DFT results

Crystal	Symmetry	Theory	Near-Fermi-level density of states (DOS, window half-width ≈ 0.2 eV) [states/eV per atom]
VCo3Se4	P-43m	rMGGAC	0.710